First-principles data

Crystal	Space group	System	Functional	Surface energy σ [J m⁻²]	observed
MoTiC2	P6_3/mmc, no. 194	(10-12) facet	r2SCAN meta-GGA	2.91	-
Al2Ge2Te5	P-3m1, no. 164	(0001) facet	r2SCAN+D4	0.09	-
Hf8ON2	C2/m	(100) surface	r2SCAN meta-GGA	2.12	-
NaCuO2	Cmcm	(110) surface	r2SCAN meta-GGA	0.29	-
PtBaGe	P2_13, no. 198	(210) facet	r2SCAN meta-GGA	0.87	-
Zr32O9N27	P31m, no. 157	(0001) facet	r2SCAN meta-GGA	1.90	-
MgLiCs13Ge16	P2_1/c, no. 14	(102) facet	r2SCAN meta-GGA	0.24	-
CaSrBaH2S2	I4mm, no. 107	(110) facet	r2SCAN meta-GGA	0.39	-
CaNi2As2	I4/mmm	(103) surface, no spin	r2SCAN meta-GGA	0.66	-
C1b CoMnSb	-	(110) facet	r2SCAN meta-GGA	1.40	-
wurtzite ZnTe	-	(21-30) facet	r2SCAN+rVV10	0.40	ZnTe (F-43m): surface energy 0.56 J/m² ((110) face, fracture energy, fracture experiments)
Ti4CuGa7Al4	Immm	(211) surface	r2SCAN meta-GGA	1.32	-